DFT results

DFT-PBE run on Cu2GaAlO4 (P-3m1), Cd substituting for Ga, 1 in 4 finished: total magnetization of the cell = 1 μ_B, largest local magnetic moment (spin contribution) = 0.092 μ_B
DFT-PBEsol run on AlNaSi (P4/nmm) finished: average DOS within approximately ±0.4 eV of the Fermi level = 0.152 states/eV per atom
DFT-PBE run on InGa3Sb4 (R3m), (11-20) surface, 6.7 Å film finished: E_vac − E_CBM = 4.4 eV
DFT-PBE run on ferroelectric NaNO2, (100)-oriented surface, 8.9 Å slab finished: ionization potential = 5.4 eV
DFT-r2SCAN run on WPN (P3m1) finished: volume per atom = 12 Å³/atom
DFT-PBEsol run on Si2CGe (P3m1), point defect N_C (site 2 of 2), 1 of 8 replaced finished: energy of substitution = -0.4 eV
PBE+D3(BJ) run on ZrPbS2F2 (P4mm) finished: volume per atom = 17 Å³/atom
DFT-r2SCAN run on SnHfO4 (Pmn2_1), point defect In_Sn, 1 of 4 replaced finished: theoretical maximum bandgap in the neighbourhood of the Fermi energy = 2.903 eV, theoretical energy gap between occupied and unoccupied states = 0.000 eV
DFT-PBE run on NbGeSb (P4/nmm) finished: average DOS within approximately ±0.4 eV of the Fermi level = 0.262 states/eV per atom
DFT-r2SCAN run on rhombohedral CsGeCl3, (11-20)-oriented surface, 3.9 Å slab finished: E_vac − E_CBM = 2.0 eV
EAM (force field) run on FeCo2Ni3Pd2 (Pm) finished: bulk elastic modulus = 154 GPa
DFT (LDA) run on CSi3 (P3m1), P substituting for C (site 1 of 2), 1 in 8 finished: average DOS within approximately ±0.4 eV of the Fermi level = 0.163 states/eV per atom
DFT-PBE run on δ-TiH2 (Fm-3m), (111) surface, 7.7 Å film finished: γ_surf = 1.3 J m⁻²
DFT-PBEsol run on 2H-WTe2 (P6_3/mmc), sheet, N = 3 layers finished: ionization potential = 4.7 eV
DFT-PBE run on TiZrTe3Se, sheet finished: WF = 4.9 eV
DFT (LDA) run on TiPS3 (R-3), sheet, N = 3 layers (remark: doubtful) finished: largest local magnetic moment (spin contribution) = 0.007 μ_B
DFT-PBE run on Ti2ZrN3 (P-3m1) finished: average DOS within approximately ±0.4 eV of the Fermi level = 0.393 states/eV per atom
DFT-PBEsol run on 2H-AlN, (11-20)-oriented surface, 6.3 Å slab finished: theoretical band-gap energy = 2.8 eV; vs lab value: bulk AlN (adamantine, P63mc): band gap = 6.2 eV (300 K)
DFT-r2SCAN run on Al5Ni (C2/m), (100)-oriented surface, 13.3 Å slab (remark: doubtful: it includes the strain energy of another functional's geometry) finished: γ_surf = 0.9 J m⁻²
DFT-r2SCAN run on Na2TeO3 (Pma2) finished: lattice parameter a = 10.51 Å, b lattice parameter = 4.823 Å, cell parameter along the c axis = 3.762 Å, mass per unit volume = 3.861 g/cm³, nearest-neighbor distance averaged over all atoms = 2.014 Å, minimum atomic pair distance r_min = 1.890 Å
AM05 run on MoN (P6_3/mmc), (11-20)-oriented surface, 4.3 Å slab (remark: doubtful: it includes the strain energy of another functional's geometry) finished: γ_surf = 2.7 J m⁻²
DFT-PBEsol run on SnTa6Sb (Pm-3) finished: alloy formation enthalpy from the Pm-3n parent compounds Ta3Sb and Ta3Sn = -4.465 meV/atom
DFT-PBEsol run on face-centered cubic Au, (110)-oriented surface, 13.0 Å slab finished: WF = 5.1 eV; vs lab value: work function = 5.2 eV (fcc, single crystal, (110) face)
DFT-r2SCAN run on CdCa3O4 (P4/mmm), (110)-oriented surface, 4.8 Å slab finished: E_vac − E_CBM = 1.9 eV